Calculations on Pd diffusing along the (11-22)[1-100] STGB of hcp Ru with r2SCAN (remark: this method missed its lab check) yield a segregation energy from its most stable site in bulk Ru (negative if bound) of -0.25 eV.